Calculated properties

[hybrid DFT (HSE06)] BaMg₂LaCo (#123), neutral La monovacancy (V(La)), 30-atom supercell: mean density of states in a window of roughly ±0.4 eV centred on EF = 0.591 states/eV per atom
[N12-SX] Au₃In (#221), neutral native Au interstitial (Auᵢ), 32-atom supercell: mean density of states in a window of roughly ±0.4 eV centred on EF = 0.245 states/eV per atom
[hybrid DFT (HSE06)] SrRh₂SiGe (#67), Sb substituting for Si (Sb(Si)), substitution level 1/6: mean density of states in a window of roughly ±0.4 eV centred on EF = 0.383 states/eV per atom
[MVS] LaPtSn₂ (#11), K substituting for La (K(La)) (15-fold site), substitution level 1/8: mean density of states in a window of roughly ±0.4 eV centred on EF = 0.352 states/eV per atom
[hybrid DFT (HSE06)] Hf₁₀Ga₆C (#162), neutral native Ga interstitial (Gaᵢ), 34-atom supercell: mean density of states in a window of roughly ±0.4 eV centred on EF = 0.508 states/eV per atom
[r2SCAN+SOC] MgAu₈Ga₂ (#2), neutral Ga monovacancy (V(Ga)), 33-atom supercell: mean density of states in a window of roughly ±0.4 eV centred on EF = 0.252 states/eV per atom
[HISS] CoNiGe (#26): mean density of states in a window of roughly ±0.4 eV centred on EF = 0.378 states/eV per atom
[DFT (r2SCAN)] AgCu₂GaS₄ (#121): mean density of states in a window of roughly ±0.4 eV centred on EF = 0.608 states/eV per atom
[DFT-PBEsol] Zr2Cu2P3 (P-1), neutral P-on-Cu antisite (4-fold site), 28-atom cell: mean density of states in a window of roughly ±0.4 eV centred on EF = 0.346 states/eV per atom
[SCAN] Ti₂Se₃ (#148), Sn substituting for Ti (Sn(Ti)) (site 3 of 3), dopant: Sn, 25% (remark: doubtful: the average over energy may be far from the value at the Fermi level itself, and can even change the other way): mean density of states in a window of roughly ±0.4 eV centred on EF = 0.581 states/eV per atom
[hybrid DFT (HSE06)] Sc₃Ir₂Zn (#123), neutral Ir-on-Sc antisite defect (Ir(Sc)) (14-fold site), 24-atom supercell: mean density of states in a window of roughly ±0.4 eV centred on EF = 0.252 states/eV per atom
[DFT-PBEsol] Sc₂IrCu (#225): mean density of states in a window of roughly ±0.4 eV centred on EF = 0.594 states/eV per atom
[DFT-PBEsol] Co₄AgAl₅ (#123), In substituting for Ag (In(Ag)), substitution level 1/4: mean density of states in a window of roughly ±0.4 eV centred on EF = 0.468 states/eV per atom
[HISS] ordered In₀.₅Ga₀.₅S (#140), Si substituting for Ga (Si(Ga)), substitution level 1/8: mean density of states in a window of roughly ±0.4 eV centred on EF = 0.044 states/eV per atom
[hybrid DFT (HSE06)] Pt₅Ag₇ (#6), neutral Pt monovacancy (V(Pt)) (site 1 of 5), 36-atom supercell: mean density of states in a window of roughly ±0.4 eV centred on EF = 0.327 states/eV per atom
[DFT-PBEsol] Hf6PtIn2 (P-62m), neutral Hf-on-In antisite, 27-atom cell: mean density of states in a window of roughly ±0.4 eV centred on EF = 0.889 states/eV per atom
[DFT (r2SCAN)] Ag5In (R3m), Mg substituting for In, 1 in 4 (remark: doubtful): mean density of states in a window of roughly ±0.4 eV centred on EF = 0.261 states/eV per atom
[DFT-PBEsol] Sc₆Ru₅Co (#71): mean density of states in a window of roughly ±0.4 eV centred on EF = 0.906 states/eV per atom, modulus of rigidity (Hill average) = 59.55 GPa, isotropic Young's modulus in the Voigt–Reuss–Hill (VRH) scheme = 158.0 GPa, Poisson's ratio (Voigt–Reuss–Hill average) = 0.327, polycrystalline longitudinal elastic wave velocity vl = 5.602 km s⁻¹, polycrystalline shear wave velocity = 2.843 km s⁻¹
[DFT (r2SCAN)] TiCu₆GeSe₈ (#119): mean density of states in a window of roughly ±0.4 eV centred on EF = 0.532 states/eV per atom
[SG4] CoAuCu₄Sn₆ (#12): mean density of states in a window of roughly ±0.4 eV centred on EF = 0.413 states/eV per atom
[DFT (r2SCAN)] RuCo2CuAl4 (R-3m): mean density of states in a window of roughly ±0.4 eV centred on EF = 0.544 states/eV per atom
[DFT (r2SCAN)] Cr3Ni12Zn (P4/mmm): mean density of states in a window of roughly ±0.4 eV centred on EF = 1.104 states/eV per atom, DOS spin polarization near EF = 29.57 %, maximum local spin moment = 2.742 μB
[DFT-PBEsol] Zr₅TiN₆ (#164): mean density of states in a window of roughly ±0.4 eV centred on EF = 0.340 states/eV per atom
[rev-vdW-DF2] Pt₂Al₃ (#164): mean density of states in a window of roughly ±0.4 eV centred on EF = 0.187 states/eV per atom
[hybrid DFT (HSE06)] VCoSi (#189): mean density of states in a window of roughly ±0.4 eV centred on EF = 0.226 states/eV per atom, DOS spin polarization near EF = 27.17 %, maximum local spin moment = 1.400 μB
[TM] TiMoSe₄ (#8): mean density of states in a window of roughly ±0.4 eV centred on EF = 0.608 states/eV per atom
[OFR2] La₂VIr₄Si₃ (#115), Ge substituting for Si (Ge(Si)) (5-fold site), substitution level 1/9: mean density of states in a window of roughly ±0.4 eV centred on EF = 0.656 states/eV per atom, DOS spin polarization near EF = -5.24 %, maximum local spin moment = 0.657 μB
[DFT-PBEsol] Ti₄N₃ (#65), W substituting for Ti (W(Ti)) (5-fold site), substitution level 1/16: mean density of states in a window of roughly ±0.4 eV centred on EF = 0.484 states/eV per atom
[hybrid DFT (HSE06)] NbS (P-3m1), Li substituting for Nb, 1 in 18: mean density of states in a window of roughly ±0.4 eV centred on EF = 0.421 states/eV per atom
[mBEEF] La3Co2In4 (P3): mean density of states in a window of roughly ±0.4 eV centred on EF = 0.792 states/eV per atom
[r2SCAN-L] Nb₅Te₄ (#87), Sn substituting for Nb (Sn(Nb)) (12-fold site), substitution level 1/15: mean density of states in a window of roughly ±0.4 eV centred on EF = 0.575 states/eV per atom
[mBEEF] Sr₂Mg₆Sn₃ (#157): mean density of states in a window of roughly ±0.4 eV centred on EF = 0.301 states/eV per atom